PET-OMat-S (machine-learned potential) gives Mg4IrCu in P4/mmm a formation energy per atom of -0.19 eV atom⁻¹.